Computed values

[transition-state theory on PBE0-D3(BJ)] gas-phase reaction Ta(OEt)5 + H2S → Ta(OEt)4(SH) + EtOH (remark: not checked against measurements; the saddle lies below the separated products; the barrier from the reactants' complex may be much higher): log10 of the pseudo-first-order rate coefficient (s⁻¹) at 200 °C under 100 Pa of the co-reactant = 1.1, log10 of the pseudo-first-order rate coefficient (s⁻¹) at 300 °C under 100 Pa of the co-reactant = 1.2, log10 of the pseudo-first-order rate coefficient (s⁻¹) at 400 °C under 100 Pa of the co-reactant = 1.3
[transition-state theory on PBE0-D3(BJ)] gas-phase reaction MoO2Cl2 + H2O → MoO2Cl(OH) + HCl (remark: not checked against measurements; the barrier from the reactants' complex may be much higher): log10 of the pseudo-first-order rate coefficient (s⁻¹) at 200 °C under 100 Pa of the co-reactant = -2.5, log10 of the pseudo-first-order rate coefficient (s⁻¹) at 300 °C under 100 Pa of the co-reactant = -1.5, log10 of the pseudo-first-order rate coefficient (s⁻¹) at 400 °C under 100 Pa of the co-reactant = -0.9
[transition-state theory on r2SCAN-D4//PBE0-D3(BJ)] gas-phase reaction Te(OMe)2 + H2O → Te(OH)(OMe) + MeOH (remark: not checked against measurements; the barrier from the reactants' complex may be much higher): log10 of the pseudo-first-order rate coefficient (s⁻¹) at 200 °C under 100 Pa of the co-reactant = -2.0, log10 of the pseudo-first-order rate coefficient (s⁻¹) at 300 °C under 100 Pa of the co-reactant = -1.3, log10 of the pseudo-first-order rate coefficient (s⁻¹) at 400 °C under 100 Pa of the co-reactant = -0.7
[transition-state theory on CCSD(T)//PBE0-D3(BJ)] gas-phase reaction AlMeCl2 + NH3 → AlCl2(NH2) + CH4 (remark: not checked against measurements; the barrier from the reactants' complex may be much higher): log10 of the pseudo-first-order rate coefficient (s⁻¹) at 200 °C under 100 Pa of the co-reactant = 0.0, log10 of the pseudo-first-order rate coefficient (s⁻¹) at 300 °C under 100 Pa of the co-reactant = 0.4, log10 of the pseudo-first-order rate coefficient (s⁻¹) at 400 °C under 100 Pa of the co-reactant = 0.8
[transition-state theory on PBE0-D3(BJ)] gas-phase reaction Rh(hfac)3 + H2 → RhH(hfac)2 + Hhfac, hfac: hexafluoroacetylacetonato (remark: not checked against measurements; oxidative addition wasn't searched): log10 of the pseudo-first-order rate coefficient (s⁻¹) at 200 °C under 100 Pa of the co-reactant = -11.6, log10 of the pseudo-first-order rate coefficient (s⁻¹) at 300 °C under 100 Pa of the co-reactant = -8.6, log10 of the pseudo-first-order rate coefficient (s⁻¹) at 400 °C under 100 Pa of the co-reactant = -6.5
[transition-state theory on PBE0-D3(BJ)] gas-phase reaction IrCl(CO)2 + NH3 → Ir(NH2)(CO)2 + HCl (remark: not checked against measurements; the saddle lies below the separated products; a lower saddle may have been missed; the barrier from the reactants' complex may be much higher): log10 of the pseudo-first-order rate coefficient (s⁻¹) at 200 °C under 100 Pa of the co-reactant = -2.7, log10 of the pseudo-first-order rate coefficient (s⁻¹) at 300 °C under 100 Pa of the co-reactant = -1.8, log10 of the pseudo-first-order rate coefficient (s⁻¹) at 400 °C under 100 Pa of the co-reactant = -1.1
[transition-state theory on CCSD(T)//PBE0-D3(BJ)] gas-phase reaction Rh(EtCp)(CO)2 + H2 → RhH(CO)2 + EtCpH (remark: not checked against measurements; the saddle lies below the separated products; oxidative addition wasn't searched): log10 of the pseudo-first-order rate coefficient (s⁻¹) at 200 °C under 100 Pa of the co-reactant = -14.0, log10 of the pseudo-first-order rate coefficient (s⁻¹) at 300 °C under 100 Pa of the co-reactant = -10.9, log10 of the pseudo-first-order rate coefficient (s⁻¹) at 400 °C under 100 Pa of the co-reactant = -8.7
[transition-state theory on ωB97M(2)//PBE0-D3(BJ)] gas-phase reaction Sn(iPr)(NMe2)3 + HF → SnF(NMe2)3 + C3H8 (remark: not checked against measurements; the barrier from the reactants' complex may be much higher): log10 of the pseudo-first-order rate coefficient (s⁻¹) at 200 °C under 100 Pa of the co-reactant = -7.9, log10 of the pseudo-first-order rate coefficient (s⁻¹) at 300 °C under 100 Pa of the co-reactant = -6.0, log10 of the pseudo-first-order rate coefficient (s⁻¹) at 400 °C under 100 Pa of the co-reactant = -4.7
[transition-state theory on ωB97M-V//PBE0-D3(BJ)] gas-phase reaction LaI3 + H2O → LaI2(OH) + HI (remark: not checked against measurements; the saddle lies below the separated products; the reactants first form a complex; the barrier from the reactants' complex may be much higher): log10 of the pseudo-first-order rate coefficient (s⁻¹) at 200 °C under 100 Pa of the co-reactant = 5.0, log10 of the pseudo-first-order rate coefficient (s⁻¹) at 300 °C under 100 Pa of the co-reactant = 4.8, log10 of the pseudo-first-order rate coefficient (s⁻¹) at 400 °C under 100 Pa of the co-reactant = 4.7
[transition-state theory on r2SCAN-D4//PBE0-D3(BJ)] gas-phase reaction In(acac)3 + HF → InF(acac)2 + Hacac, acac: acetylacetonato (remark: not checked against measurements; the saddle lies below the separated products; the barrier from the reactants' complex may be much higher): log10 of the pseudo-first-order rate coefficient (s⁻¹) at 200 °C under 100 Pa of the co-reactant = 2.3, log10 of the pseudo-first-order rate coefficient (s⁻¹) at 300 °C under 100 Pa of the co-reactant = 2.3, log10 of the pseudo-first-order rate coefficient (s⁻¹) at 400 °C under 100 Pa of the co-reactant = 2.3
[transition-state theory on ωB97M-V//PBE0-D3(BJ)] gas-phase reaction Al(tBu)3 + NH3 → Al(tBu)2(NH2) + isobutane (remark: not checked against measurements; the barrier from the reactants' complex may be much higher): log10 of the pseudo-first-order rate coefficient (s⁻¹) at 200 °C under 100 Pa of the co-reactant = 1.0, log10 of the pseudo-first-order rate coefficient (s⁻¹) at 300 °C under 100 Pa of the co-reactant = 1.3, log10 of the pseudo-first-order rate coefficient (s⁻¹) at 400 °C under 100 Pa of the co-reactant = 1.5
[transition-state theory on ωB97M(2)//PBE0-D3(BJ)] gas-phase reaction Al(NMe2)3 + H2S → Al(NMe2)2(SH) + HNMe2 (remark: not checked against measurements; the reactants first form a complex; the barrier from the reactants' complex may be much higher): log10 of the pseudo-first-order rate coefficient (s⁻¹) at 200 °C under 100 Pa of the co-reactant = 3.1, log10 of the pseudo-first-order rate coefficient (s⁻¹) at 300 °C under 100 Pa of the co-reactant = 3.0, log10 of the pseudo-first-order rate coefficient (s⁻¹) at 400 °C under 100 Pa of the co-reactant = 3.0
[transition-state theory on r2SCAN-D4//PBE0-D3(BJ)] gas-phase reaction Ta(NtBu)(NEtMe)3 + H2O → Ta(NtBu)(NEtMe)2(OH) + HNEtMe (remark: not checked against measurements; the reactants first form a complex; the barrier from the reactants' complex may be much higher): log10 of the pseudo-first-order rate coefficient (s⁻¹) at 200 °C under 100 Pa of the co-reactant = 3.3, log10 of the pseudo-first-order rate coefficient (s⁻¹) at 300 °C under 100 Pa of the co-reactant = 3.0, log10 of the pseudo-first-order rate coefficient (s⁻¹) at 400 °C under 100 Pa of the co-reactant = 2.8
[transition-state theory on ωB97M(2)//PBE0-D3(BJ)] gas-phase reaction TiCp2Cl2 + HF → TiCpFCl2 + CpH (remark: not checked against measurements; the barrier from the reactants' complex may be much higher): log10 of the pseudo-first-order rate coefficient (s⁻¹) at 200 °C under 100 Pa of the co-reactant = -13.3, log10 of the pseudo-first-order rate coefficient (s⁻¹) at 300 °C under 100 Pa of the co-reactant = -10.5, log10 of the pseudo-first-order rate coefficient (s⁻¹) at 400 °C under 100 Pa of the co-reactant = -8.5
[transition-state theory on ωB97M(2)//PBE0-D3(BJ)] the gas-phase reaction RuCp(dmpd) + H2 → RuCpH + Hdmpd, dmpd: 2,4-dimethylpentadienyl (remark: not checked against measurements; the saddle lies below the separated products; oxidative addition wasn't searched): log10 of the pseudo-first-order rate coefficient (s⁻¹) at 200 °C under 100 Pa of the co-reactant = -22.1, log10 of the pseudo-first-order rate coefficient (s⁻¹) at 300 °C under 100 Pa of the co-reactant = -16.3, log10 of the pseudo-first-order rate coefficient (s⁻¹) at 400 °C under 100 Pa of the co-reactant = -12.2
[transition-state theory on CCSD(T)//PBE0-D3(BJ)] gas-phase reaction VCp2 + HF → VCpF + CpH (remark: not checked against measurements; the saddle lies below the separated products; the barrier from the reactants' complex may be much higher): log10 of the pseudo-first-order rate coefficient (s⁻¹) at 200 °C under 100 Pa of the co-reactant = -4.6, log10 of the pseudo-first-order rate coefficient (s⁻¹) at 300 °C under 100 Pa of the co-reactant = -3.0, log10 of the pseudo-first-order rate coefficient (s⁻¹) at 400 °C under 100 Pa of the co-reactant = -1.9
[transition-state theory on r2SCAN-D4//PBE0-D3(BJ)] gas-phase reaction TaI5 + HF → TaFI4 + HI (remark: not checked against measurements; the barrier from the reactants' complex may be much higher): log10 of the pseudo-first-order rate coefficient (s⁻¹) at 200 °C under 100 Pa of the co-reactant = 3.6, log10 of the pseudo-first-order rate coefficient (s⁻¹) at 300 °C under 100 Pa of the co-reactant = 3.5, log10 of the pseudo-first-order rate coefficient (s⁻¹) at 400 °C under 100 Pa of the co-reactant = 3.4
[transition-state theory on ωB97M-V] gas-phase reaction WOBr4 + NH3 → WOBr3(NH2) + HBr (remark: not checked against measurements; the program warned about an electronic state; the barrier from the reactants' complex may be much higher): log10 of the pseudo-first-order rate coefficient (s⁻¹) at 200 °C under 100 Pa of the co-reactant = -4.5, log10 of the pseudo-first-order rate coefficient (s⁻¹) at 300 °C under 100 Pa of the co-reactant = -3.3, log10 of the pseudo-first-order rate coefficient (s⁻¹) at 400 °C under 100 Pa of the co-reactant = -2.4
[transition-state theory on ωB97M-V//PBE0-D3(BJ)] gas-phase reaction Sn(NEt2)4 + H2S → Sn(NEt2)3(SH) + HNEt2 (remark: not checked against measurements; the reactants first form a complex; the barrier from the reactants' complex may be much higher): log10 of the pseudo-first-order rate coefficient (s⁻¹) at 200 °C under 100 Pa of the co-reactant = 1.7, log10 of the pseudo-first-order rate coefficient (s⁻¹) at 300 °C under 100 Pa of the co-reactant = 1.7, log10 of the pseudo-first-order rate coefficient (s⁻¹) at 400 °C under 100 Pa of the co-reactant = 1.8
[transition-state theory on ωB97M(2)//PBE0-D3(BJ)] gas-phase reaction Zn(OiPr)2 + HF → ZnF(OiPr) + iPrOH (remark: not checked against measurements; the saddle lies below the separated products; the reactants first form a complex; the barrier from the reactants' complex may be much higher): log10 of the pseudo-first-order rate coefficient (s⁻¹) at 300 °C under 100 Pa of the co-reactant = 6.6, log10 of the pseudo-first-order rate coefficient (s⁻¹) at 400 °C under 100 Pa of the co-reactant = 6.0
[transition-state theory on PBE0-D3(BJ)] gas-phase reaction Te(NEt2)2 + H2O → Te(NEt2)(OH) + HNEt2 (remark: not checked against measurements; the barrier from the reactants' complex may be much higher): log10 of the pseudo-first-order rate coefficient (s⁻¹) at 200 °C under 100 Pa of the co-reactant = -0.8, log10 of the pseudo-first-order rate coefficient (s⁻¹) at 300 °C under 100 Pa of the co-reactant = -0.3, log10 of the pseudo-first-order rate coefficient (s⁻¹) at 400 °C under 100 Pa of the co-reactant = 0.1
[transition-state theory on r2SCAN-D4//PBE0-D3(BJ)] gas-phase reaction Ti(OiPr)4 + NH3 → Ti(NH2)(OiPr)3 + iPrOH (remark: not checked against measurements; the saddle lies below the separated products; the barrier from the reactants' complex may be much higher): log10 of the pseudo-first-order rate coefficient (s⁻¹) at 200 °C under 100 Pa of the co-reactant = -3.4, log10 of the pseudo-first-order rate coefficient (s⁻¹) at 300 °C under 100 Pa of the co-reactant = -2.3, log10 of the pseudo-first-order rate coefficient (s⁻¹) at 400 °C under 100 Pa of the co-reactant = -1.6
[transition-state theory on CCSD(T)//PBE0-D3(BJ)] gas-phase reaction B(NEt2)3 + HF → BF(NEt2)2 + HNEt2 (remark: not checked against measurements; the barrier from the reactants' complex may be much higher): log10 of the pseudo-first-order rate coefficient (s⁻¹) at 200 °C under 100 Pa of the co-reactant = -2.4, log10 of the pseudo-first-order rate coefficient (s⁻¹) at 300 °C under 100 Pa of the co-reactant = -1.4, log10 of the pseudo-first-order rate coefficient (s⁻¹) at 400 °C under 100 Pa of the co-reactant = -0.7
[transition-state theory on PBE0-D3(BJ)] gas-phase reaction Ru(hfac)2 + H2O → Ru(OH)(hfac) + Hhfac, hfac: hexafluoroacetylacetonato (remark: not checked against measurements; the saddle lies below the separated products; a ground state's spin is unsure; a lower saddle may have been missed; the barrier from the reactants' complex may be much higher): log10 of the pseudo-first-order rate coefficient (s⁻¹) at 200 °C under 100 Pa of the co-reactant = -11.4, log10 of the pseudo-first-order rate coefficient (s⁻¹) at 300 °C under 100 Pa of the co-reactant = -9.0, log10 of the pseudo-first-order rate coefficient (s⁻¹) at 400 °C under 100 Pa of the co-reactant = -7.2
[transition-state theory on ωB97M(2)//PBE0-D3(BJ)] gas-phase reaction SiMe3(NC4H8) + HF → SiMe3F + pyrrolidine, NC4H8: pyrrolidino (remark: not checked against measurements; the barrier from the reactants' complex may be much higher): log10 of the pseudo-first-order rate coefficient (s⁻¹) at 200 °C under 100 Pa of the co-reactant = 0.8, log10 of the pseudo-first-order rate coefficient (s⁻¹) at 300 °C under 100 Pa of the co-reactant = 1.0, log10 of the pseudo-first-order rate coefficient (s⁻¹) at 400 °C under 100 Pa of the co-reactant = 1.2
[transition-state theory on PBE0-D3(BJ)] gas-phase reaction Ga(OtBu)3 + NH3 → Ga(NH2)(OtBu)2 + tBuOH (remark: not checked against measurements; the saddle lies below the separated products; the reactants first form a complex; the barrier from the reactants' complex may be much higher): log10 of the pseudo-first-order rate coefficient (s⁻¹) at 200 °C under 100 Pa of the co-reactant = 5.4, log10 of the pseudo-first-order rate coefficient (s⁻¹) at 300 °C under 100 Pa of the co-reactant = 4.9, log10 of the pseudo-first-order rate coefficient (s⁻¹) at 400 °C under 100 Pa of the co-reactant = 4.6
[transition-state theory on ωB97M(2)//PBE0-D3(BJ)] gas-phase reaction SiH3(NSi2H6) + H2O → SiH3(OH) + disilazane, NSi2H6: disilylamido (remark: not checked against measurements; the barrier from the reactants' complex may be much higher): log10 of the pseudo-first-order rate coefficient (s⁻¹) at 200 °C under 100 Pa of the co-reactant = -10.1, log10 of the pseudo-first-order rate coefficient (s⁻¹) at 300 °C under 100 Pa of the co-reactant = -7.9, log10 of the pseudo-first-order rate coefficient (s⁻¹) at 400 °C under 100 Pa of the co-reactant = -6.3
[transition-state theory on ωB97M-V//PBE0-D3(BJ)] gas-phase reaction B(OEt)3 + HF → BF(OEt)2 + EtOH (remark: not checked against measurements; the barrier from the reactants' complex may be much higher): log10 of the pseudo-first-order rate coefficient (s⁻¹) at 200 °C under 100 Pa of the co-reactant = -4.6, log10 of the pseudo-first-order rate coefficient (s⁻¹) at 300 °C under 100 Pa of the co-reactant = -3.4, log10 of the pseudo-first-order rate coefficient (s⁻¹) at 400 °C under 100 Pa of the co-reactant = -2.4
[transition-state theory on r2SCAN-D4//PBE0-D3(BJ)] gas-phase reaction Sn(NMe2)4 + H2S → Sn(NMe2)3(SH) + HNMe2 (remark: not checked against measurements; the reactants first form a complex; the barrier from the reactants' complex may be much higher): log10 of the pseudo-first-order rate coefficient (s⁻¹) at 200 °C under 100 Pa of the co-reactant = 5.2, log10 of the pseudo-first-order rate coefficient (s⁻¹) at 300 °C under 100 Pa of the co-reactant = 4.9, log10 of the pseudo-first-order rate coefficient (s⁻¹) at 400 °C under 100 Pa of the co-reactant = 4.6
[transition-state theory on ωB97M-V//PBE0-D3(BJ)] gas-phase reaction Si3H8 + NH3 → SiH2(SiH3)(NH2) + SiH4 (remark: not checked against measurements; the barrier from the reactants' complex may be much higher): log10 of the pseudo-first-order rate coefficient (s⁻¹) at 200 °C under 100 Pa of the co-reactant = -13.9, log10 of the pseudo-first-order rate coefficient (s⁻¹) at 300 °C under 100 Pa of the co-reactant = -11.0, log10 of the pseudo-first-order rate coefficient (s⁻¹) at 400 °C under 100 Pa of the co-reactant = -8.9
[transition-state theory on PBE0-D3(BJ)] gas-phase reaction P(OtBu)3 + H2O → P(OH)(OtBu)2 + tBuOH (remark: not checked against measurements; the barrier from the reactants' complex may be much higher): log10 of the pseudo-first-order rate coefficient (s⁻¹) at 200 °C under 100 Pa of the co-reactant = -17.0, log10 of the pseudo-first-order rate coefficient (s⁻¹) at 300 °C under 100 Pa of the co-reactant = -13.7, log10 of the pseudo-first-order rate coefficient (s⁻¹) at 400 °C under 100 Pa of the co-reactant = -11.3
[transition-state theory on r2SCAN-D4//PBE0-D3(BJ)] gas-phase reaction CoCp2 + H2 → CoCpH + CpH (remark: not checked against measurements; the saddle lies below the separated products; a ground state's spin is unsure; the products need a change of spin; oxidative addition wasn't searched): log10 of the pseudo-first-order rate coefficient (s⁻¹) at 200 °C under 100 Pa of the co-reactant = -10.8, log10 of the pseudo-first-order rate coefficient (s⁻¹) at 300 °C under 100 Pa of the co-reactant = -7.2, log10 of the pseudo-first-order rate coefficient (s⁻¹) at 400 °C under 100 Pa of the co-reactant = -5.5